Simulation summary

gas-phase dissociative ionization e⁻ + NiCpF → NiCp⁺ + F + 2 e⁻; r2SCAN-D4//ωB97X-D3(BJ) (remark: not checked against measurements); thermochemical threshold energy at 0 K: 12.14 eV
equilibrium in water between reactants [MoO3(OH)]⁻ + H4SiO4 and products [MoO3(H3SiO4)]⁻ + H2O, ligand, in any protonation state: silicate; DLPNO-CCSD(T)/CBS//B3LYP-D4 plus ωB97M-V/SMD solvation with no outer waters (remark: not checked against measurements, and ωB97M-V/SMD's mean absolute error on binding constants is 8.1 log units); log10 of the equilibrium constant at 25 °C: 1.6
gaseous Ge(SMe)4, name: tetrakis(methanethiolato)germane; binary-encounter-Bethe (BEB) theory on Hartree-Fock orbitals with an ωB97M-V threshold (remark: not checked against measurements); total electron-impact ionization cross section at 70 eV: 29.0 Å²; total electron-impact ionization cross section at 100 eV: 27.5 Å²; total electron-impact ionization cross section at 200 eV: 20.9 Å²; total electron-impact ionization cross section at 500 eV: 11.8 Å²; total electron-impact ionization cross section at 1000 eV: 7.07 Å²
A-lanthanum sesquioxide, hydrogen replacing oxygen (H_O), Wyckoff position 1a, coordinated by 6 La and 6 O at 2.94 Å on average, most favourable growth limit, μ_H − μ_H(element) = -1.09 eV and μ_O − μ_O(element) = -6.12 eV; r2SCAN with HSE06 band edges (remark: a lower state may be missing; not checked against measurements); formation energy with Fermi level at valence band top (charge +1): -3.99 eV; formation energy with Fermi level in mid gap: -1.34 eV
free-standing (100) slab of nonpolar orthorhombic (Pbcn) Hf0.5Zr0.5O2 with 6 cation layers, indices for lattice parameters 4.9, 5.7 and 5.2 Å, cation planes alternately Hf and Zr, ε_biaxial = -3%, pristine surfaces; PBEsol on r2SCAN+rVV10 geometries (remark: not checked against measurements); energy of the equally strained crystal that it was cut from relative to the bulk monoclinic (P21/c) phase without strain: 168.6 meV per cation
bare (110) face of RuAl, C atom (bonded to 2 H and O, and to 2 Ru of the surface) of intact adsorbed HCHO, θ = 1.00 nm⁻²; PBEsol ΔSCF on r2SCAN+rVV10 geometries (remark: its lab check passed, but had no case like this); core-level C 1s binding energy (from the Fermi level, calibrated to one measured line): 285.68 eV
2×1 reconstruction of the clean Si(001) surface, reaction Si4H10(g) → Si2H5* + Si2H5* (dissociative adsorption; the two halves go to facing atoms of two dimer rows) at whichever two nearby dimer atoms give the lowest path (bare Si and bare Si), 2.36 nm² slab cell; transition-state theory on HSE06-D3(BJ)//r2SCAN+rVV10 (remark: r2SCAN+rVV10 missed its lab check on barriers; a lower path may exist; a state with two lone dangling bonds may have a lower, spin-polarized form); log10 of the rate constant of crossing the barrier in s⁻¹ (from the adsorbed state, 400 °C): 9.8; log10 of the rate constant of crossing the barrier in s⁻¹ (from the adsorbed state, 600 °C): 10.5; log10 of the rate constant of crossing the barrier in s⁻¹ (from the adsorbed state, 800 °C): 10.8; log10 of the rate constant of crossing the barrier in s⁻¹ (from the adsorbed state, 1000 °C): 11.1
abstraction reaction MoF6 + SiCl3 → MoF5 + SiCl3F in the gas phase; r2SCAN-D4//ωB97X-D3(BJ) (remark: the same calculation in ωB97M-V missed its lab check on transition metals' reaction enthalpies); reaction enthalpy at 298 K: -214.8 kJ/mol
OH-functionalized amorphous SiO2 (4.1 groups/nm²), reaction O-H* + Si2H6 → O-SiH2(SiH3)* + H2 (first ligand exchange), periodic cell with a 1.45 nm² cross section; r2SCAN+rVV10 (remark: one patch of a glass that a learned potential made); zero-point correction to the activation barrier (from the adsorbed state): -0.12 eV; zero-point correction to the transition-state energy (relative to the separated reactants): -0.09 eV; zero-point correction to the adsorption energy before reaction: 0.03 eV; zero-point correction to the reaction energy (from the separated reactants to the separated products): -0.17 eV
reduced-density amorphous InGaZnO4 (ρ = 5.53 g cm⁻³), O atom (of those within 4 Å) whose 1s level changes most at an O vacancy (charge 0); LAK with a full core hole on r2SCAN geometries (remark: such values missed their lab check; a learned potential made the glass; some sites may ionize in a larger cell; some sites include a lasting rearrangement of the glass); onset of the O K-edge absorption (where the cross-section reaches 0.25 Mb, with 1 eV broadening, calibrated to ZnO's measured peak, mean over 16 sites): 531.80 eV; onset of the O K-edge absorption (where the cross-section reaches 0.25 Mb, with 1 eV broadening, calibrated to ZnO's measured peak, lowest of 16 sites): 531.03 eV; onset of the O K-edge absorption (where the cross-section reaches 0.25 Mb, with 1 eV broadening, calibrated to ZnO's measured peak, highest of 16 sites): 532.36 eV; scatter (1σ) of the onset of the O K-edge absorption (over 16 sites): 0.44 eV; onset of the O K-edge absorption (where the cross-section reaches 0.25 Mb, with 1 eV broadening, calibrated to ZnO's measured peak, mean over the 3 sites where it's bonded to 2 Ga and 1 Zn): 532.22 eV; onset of the O K-edge absorption (where the cross-section reaches 0.25 Mb, with 1 eV broadening, calibrated to ZnO's measured peak, mean over the 5 sites where it's bonded to 1 In, 1 Ga and 1 Zn): 531.66 eV
bilayer of α-In2Se3-type Ga2Se3 (fourfold side down) midway between AbBcA BcCaB and AbBcA CaAbC stacking, site order: bottom to top, uppercase = anion; optB86b-vdW (remark: not checked against measurements; rough, as the gap is nearly or fully closed); electrostatic potential step (vacuum above minus below): -2013.8 mV
GaN(000-1) with adsorbed H, reaction Al(CH3)3(g) + H* → Al(CH3)2* + CH4(g) (exchange with a surface group; the molecule's C atom bonds to the surface group's H atom, and the rest of the molecule stays on the surface) at a surface N atom, three-quarters of the surface atoms H-terminated, A = 1.05 nm² per cell; transition-state theory on RPBE//r2SCAN+rVV10 (remark: not checked against measurements); log10 of the rate of crossing the barrier in s⁻¹ (from the gas at 1 Torr, per free site, 700 °C): -2.5; log10 of the rate of crossing the barrier in s⁻¹ (from the gas at 1 Torr, per free site, 900 °C): -2.1; log10 of the rate of crossing the barrier in s⁻¹ (from the gas at 1 Torr, per free site, 1100 °C): -1.8; log10 of the rate constant of crossing the barrier in s⁻¹ (from the adsorbed state, 700 °C): 7.1; log10 of the rate constant of crossing the barrier in s⁻¹ (from the adsorbed state, 900 °C): 8.2; log10 of the rate constant of crossing the barrier in s⁻¹ (from the adsorbed state, 1100 °C): 9.0
bare (001)-oriented monoclinic WO3 surface, ordered monolayer of the phosphonic acid C11H25O4P (R-PO(OH)2 → RPO3H* + H*, R = 11-hydroxyundecyl, H* on a surface anion), coverage 1.84 molecules nm⁻², 1 per surface cell; rev-vdW-DF2 (remark: this kind of calculation missed its lab check; such tilts were far too large; protons moved, so the layer isn't quite the equation's product); tilt of the tails from the surface normal: 70 degrees
Pt(111)/wz-Al0.67Sc0.33N(0001)/Pt(111) heterostructure under short-circuit conditions, 8 cation planes thick, ordered alloy with zigzag chains of the rarer cation, fcc Pt strained to fit the film, abrupt single-domain model, with 1/3 N removed for each outermost cation at its top interface, polarized away from the top interface; r2SCAN+rVV10 (remark: not checked against measurements); out-of-plane polarization in the film's middle as a share of the bulk's: 103 %
anatase cell of 8 TiO2 units in which neodymium replaces 2 of the titanium atoms and 1 oxygen atom is missing, lowest-energy arrangement identified, zero stress, space group P1, ideal anatase setting with a ≤ b, monodomain, clamped (constant-strain) response at 0 K; DFT-LDA (remark: the same calculation in r2SCAN+rVV10 missed its lab check; the anatase cell is probably only metastable; the anatase cell is partly reconstructed); lowest principal static permittivity: 14.4; middle principal static permittivity: 18.8; highest principal static permittivity: 21.5
surface decomposition of SiBrCl* to SiCl* + Br* on the Si termination of Mo3Si(110); harmonic transition-state theory on rev-vdW-DF2 (remark: this method missed its lab check on barriers); log10 of the forward rate constant in s⁻¹ (200 °C): 10.1; log10 of the forward rate constant in s⁻¹ (300 °C): 10.6; log10 of the forward rate constant in s⁻¹ (400 °C): 11.0; log10 of the backward rate constant in s⁻¹ (300 °C, per site at unit coverages): 9.7